Calculated properties

[DFT-r2SCAN] BaGeOF4 (space group Pbcm, no. 57), at 300 kelvin: median free path (heat carriers) = 12 nm, median speed (heat carriers) = 2.3 km/s, median lifetime (heat carriers) = 5.5 ps